First-principles data

[ωB97X-D3(BJ)] gaseous RuH(C6H6)(PH2): dipole moment = 2.96 D
[ωB97X-D3(BJ)] gaseous GaH2F: dipole moment = 2.26 D
[ωB97X-D3(BJ)] gaseous W(OH)2Cl3: dipole moment = 2.50 D
[ωB97X-D3(BJ)] gaseous SnH3(CH3): dipole moment = 0.78 D
[rev-vdW-DF2] gaseous Os2(C5H4Me)2(CO)4, from the crystal with space group P21/c, 2 formula units per primitive cell, hypothetical packing copied from the Ru analogue: dipole moment = 0.03 D, lowest harmonic wavenumber = 21 cm-1, mean Os-C bond length = 2.184 Å, mean bridged Os-Os distance = 2.762 Å
[ωB97X-D3(BJ)] gaseous Cu((CH3)3CNH)(acac), acac: acetylacetonate: dipole moment = 0.38 D
[ωB97X-D3(BJ)] gaseous PtBrCl(CO)2: dipole moment = 5.43 D
[ωB97X-D3(BJ)] gaseous Sc(CH3C(O)CHC(CH2)O)(acac)2, acac: acetylacetonate: dipole moment = 0.65 D
[ωB97X-D3(BJ)] gaseous triplet Cu(SiH2Cl)(acac)Cl, acac: acetylacetonate (remark: a species has a lower, rearranged form; a species is a high-lying triplet, not what would really form): dipole moment = 5.59 D
[ωB97X-D3(BJ)] gaseous Ni((CH3)3CNH)Cl: dipole moment = 5.24 D
[ωB97X-D3(BJ)] gaseous IrH(EtCp)(CH3)(CO): dipole moment = 3.36 D
[ωB97M-V without VV10//ωB97X-D3(BJ)] gaseous VCl3(NEt2), name: trichloro(diethylamido)vanadium: dipole moment = 4.79 D
[ωB97X-D3(BJ)] gaseous Ta(HCOO)(CO)4: dipole moment = 3.16 D
[ωB97X-D3(BJ)] gaseous Pt(NH2NH)(CH3)(CO)2: dipole moment = 1.12 D
[ωB97X-D3(BJ)] gaseous Ti(C2H5)(CH3)Cp2: dipole moment = 1.53 D
[ωB97X-D3(BJ)] gaseous TaH2(CH3)Cp2: dipole moment = 2.97 D
[ωB97X-D3(BJ)] gaseous HfH3F: dipole moment = 0.53 D
[ωB97M-V without VV10//ωB97X-D3(BJ)] gaseous Cu(acac)(C2Me2), name: (acetylacetonato)(2-butyne)copper: dipole moment = 1.25 D
[ωB97X-D3(BJ)] gaseous Pt(CH3)F(CO)2: dipole moment = 3.63 D
[rev-vdW-DF2] gaseous Ga2(CH2SiMe3)4(dmae)2 (CH2SiMe3 has SMILES C[Si](C)(C)[CH2-]), from the crystal with space group C2/c, 2 formula units per primitive cell, hypothetical packing copied from the In analogue: dipole moment = 1.33 D, mean Ga-O bond length = 2.020 Å, mean Ga-C bond length = 1.989 Å, mean Ga-N bond length = 2.665 Å
[ωB97X-D3(BJ)] gaseous RuH(CH2CHCHCH2)(GeH3)(CO)2 (remark: a species has a lower, rearranged form): dipole moment = 3.07 D
[ωB97M-V without VV10//ωB97X-D3(BJ)] gaseous Sc(NEtMe)2(OH), name: bis(ethylmethylamido)(hydroxo)scandium: dipole moment = 0.70 D
[ωB97X-D3(BJ)] gaseous Ti(NH2)3Cl: dipole moment = 3.08 D
[ωB97X-D3(BJ)] gaseous BBr(CH3)2: dipole moment = 1.92 D